(001) MgO/ZnO superlattice in the rock-salt structure, m = 2, n = 2 alternating cation planes, zero-stress cell, space group P4/nmm, pseudocubic axes with a ≤ b, one domain, 0 K, fixed strain
functional: GGA-PBEsol
remark: not checked against measurements; r2SCAN+rVV10 misses the rise in permittivity seen in real (Be,Mg)O films
εr (E ⊥ layers, between ±1 MV/cm): 15.1
out-of-plane ΔP at E = 1 MV/cm: 1.25 μC cm⁻²
stored energy density at an out-of-plane field of 1 MV/cm: 0.62 J/cm³